Simulation summary

We ran PBEsol on an adsorbed copper cluster of 6 atoms on clean RuO2(110) (lowest heaped or upright form) (remark: the slab's magnetism may be an artefact) and found that its shortest Cu-Cu distance within the cluster is 2.32 Å, its shortest distance to a surface O atom is 1.86 Å, its net Bader charge on the cluster is 1.50 e, its net Hirshfeld spin moment on the cluster is 0.0 μB and its adhesion energy against the free cluster frozen in this shape (positive if bound) is 7.88 eV.
We ran ωB97M-V//ωB97X-D3(BJ) on the gas-phase dissociation Si(OMe)3(OiPr)⁺ → Si(OMe)3⁺ + OiPr (remark: not checked against measurements) and found that its dissociation energy at 0 K is 2.12 eV.
When the reaction HfCpN* → HfN* + (Cp)* on Hf/N-terminated HfN(100) is calculated with harmonic transition-state theory on RPBE//rev-vdW-DF2 (remark: the program warned about an electronic state; DFT didn't follow the whole path), the log10 of the forward rate constant in s⁻¹ (200 °C) is -0.3, the log10 of the forward rate constant in s⁻¹ (300 °C) is 1.9, the log10 of the forward rate constant in s⁻¹ (400 °C) is 3.5 and the log10 of the backward rate constant in s⁻¹ (300 °C, per site at unit coverages) is 7.9.
We ran DD-PBE0 on HSE06 geometries on interstitial Ta in m-hafnium oxide (charge +2, spin 1/2, about C1 symmetry, nucleus: Ta with 7 O at 2.07 to 2.39 Å and 2 Hf at 2.54 to 2.76 Å, part of the defect and with the most spin) (remark: transition-metal guests' couplings missed their lab check; the orbital term is left out, and may be large; the isotropic part lacks core polarization) and found that its axial ¹⁸¹Ta hyperfine coupling b (A∥ = a + 2b) is 66.0 MHz.
When interstitial Ag in amorphous Ru70Ta30 (relaxed from the largest voids, mean over sites) is calculated with PBEsol on r2SCAN geometries (remark: the same calculation in r2SCAN missed its lab check; a learned potential made the glass; single hops understate the barrier to diffusion), the barrier of the easiest single hop is 1.86 eV.
We ran harmonic transition-state theory on optB88-vdW//rev-vdW-DF2 on the reaction Al(CH3)3* → Al(CH3)2* + CH3* on Rh(111) (remark: the same calculation in rev-vdW-DF2 missed its lab check on barriers) and found that its log10 of the forward rate constant in s⁻¹ (200 °C) is 12.2, its log10 of the forward rate constant in s⁻¹ (300 °C) is 12.2, its log10 of the forward rate constant in s⁻¹ (400 °C) is 12.2, its log10 of the backward rate constant in s⁻¹ (300 °C, per site at unit coverages) is 10.3 and its log10 of the reaction probability per collision from the gas (300 °C) is 0.0.
When the reaction O-H* + SiMe3(NMe2) → O-SiMe3* + HNMe2 (SiMe3(NMe2) = (dimethylamino)trimethylsilane) on Cu2O(100) with 5.6 bridging OH per nm² (a model of copper's native oxide) (1.43 nm² cell, gas at 10 Pa) is calculated with transition-state theory on rev-vdW-DF2//r2SCAN+rVV10 (remark: this method missed its lab check on sticking probabilities), the Arrhenius activation energy of the reaction from the adsorbed state (250 °C) is 0.80 eV, the log10 of the rate constant of the reaction from the adsorbed state in s⁻¹ (250 °C) is 4.2, the log10 of the reverse rate constant in s⁻¹ (250 °C) is -2.1 and the log10 of the reaction probability per collision (250 °C) is -6.3.
We ran BEEF-vdW + harmonic transition-state theory on rescaled rev-vdW-DF2 geometries and vibrations on diffusion of subsurface C toward the Ir(100) surface (1.7 C atoms/nm², from its most stable site 2.15 to 4.3 Å deep to that up to 2.15 Å deep) (remark: the real surface reconstructs, unlike this one) and found that its log10 of the rate constant in s⁻¹ (200 °C) is -5.9, its log10 of the rate constant in s⁻¹ (300 °C) is -2.6 and its log10 of the rate constant in s⁻¹ (400 °C) is -0.3.
We ran ωB97M-V/SMD//B3LYP-D4 on the aqueous cleavage of the Si-O bond of Si(CH2NH2)(OH)2-OSiH3 (a cluster model of a low-k film or a silane's monolayer) by HF (3 further explicit waters, etchant at 1 mol/L, associative path) (remark: this method missed its lab check) and found that its Gibbs energy barrier at 25 °C (largest rise from the reactants or any minimum reached first) is 47.4 kJ/mol and its log10 of the Eyring rate per bond in s⁻¹ (25 °C, 1 mol/L of etchant) is 4.5.
When carbon [Fd-3m] (under a constant hydrostatic pressure of 4 GPa, in shear on (111) along [11-2], other stresses relaxed, stress and strain counted from the hydrostatic state) is calculated with PBEsol, the true shear stress (at 21% shear strain) is 79.9 GPa, the true shear stress (at 24.5% shear strain) is 86.1 GPa, the true shear stress (at 28% shear strain) is 90.6 GPa, the true shear stress (at 31.5% shear strain) is 93.5 GPa and the true shear stress (at 35% shear strain) is 90.3 GPa.
We ran HSE06 on the polar Pca2₁ phase of ZrO2 with 3.12 cat.% Te (stress-free, one quasi-random Zr31TeO64 cell) (remark: not checked against measurements) and found that its Hill bulk modulus is 203 GPa and its Hill shear modulus is 107 GPa.
We ran transition-state theory on r2SCAN+rVV10 on the reaction O-H* + Ru(tmm)(CO)3 → O-Ru(CO)3(tmm·H)* (Ru(tmm)(CO)3 = tricarbonyl(trimethylenemethane)ruthenium) at a full inhibitor layer of 3-hexyne (bound by hexyne + H* → C6H11*; 2.7 per nm²) on native oxide of molybdenum, modeled as amorphous MoO3 with 4.1 OH per nm² (1.46 nm² cell, gas at 10 Pa) (remark: not checked against measurements; a structure isn't fully relaxed; from a constrained structure, not a true saddle; one patch of a glass that a learned potential made; the product can fall back, so it assumes a further step that takes 1 s; with estimated vibrations) and found that its log10 of the net rate per site in s⁻¹, ignoring competing reactions (150 °C) is -19.2, its log10 of the net rate per site in s⁻¹, ignoring competing reactions (250 °C) is -18.1 and its log10 of the net rate per site in s⁻¹, ignoring competing reactions (350 °C) is -17.3.
When the reaction In(dmae)* + Hdmae(g) → In(dmae)2* + H* (on O) (dmae = 2-dimethylaminoethoxide) at a top In atom (originally bonded to 5 O) on bare (111) facet of bixbyite-structured In2O3 (1.78 nm² cell) is calculated with RPBE//r2SCAN+rVV10 (remark: not checked against measurements; a state may be metastable), the reaction energy of the ligand's uptake is 0.55 eV.
We ran LAK on r2SCAN geometries on a Ga atom (bonded to 4 O; 2.37 Å from the defect) at interstitial H (charge -1; as a hydroxyl; nearest metals Ga at 2.4 Å, In at 2.4 Å, Ga at 2.4 Å, In at 2.7 Å and Ga at 2.7 Å) in amorphous indium gallium oxide with an atomic In:Ga ratio of 2:1 (remark: such values missed their lab check; a learned potential made the glass; the structure isn't a minimum in HSE06; metals trap two of the electrons, and in HSE06 such forms are almost never as stable as charge +1) and found that its quadrupole coupling C_Q of ⁷¹Ga is 23.3 MHz.
We ran B2GP-PLYP-D3(BJ)//ωB97X-D3(BJ) on the gas-phase ion-pair process e⁻ + TiO(OH) → TiO⁺ + OH⁻ + e⁻ (remark: not checked against measurements) and found that its thermochemical threshold energy at 0 K is 9.63 eV.
We ran HSE06 on r2SCAN geometries on an O atom (bonded to 1 In and 2 Ga; 3.60 Å from the defect) at interstitial H (charge -1; as a hydroxyl; nearest metals In at 2.7 Å, In at 2.7 Å, In at 3.0 Å, In at 3.3 Å and In at 3.5 Å) in amorphous InGaZnO_x (In/Ga/Zn molar ratio 3/1/1) (remark: such values missed their lab check; a learned potential made the glass; it may ionize in a larger cell; metals trap two of the electrons, and in HSE06 such forms are almost never as stable as charge +1) and found that its quadrupole coupling C_Q of ¹⁷O is 4.96 MHz.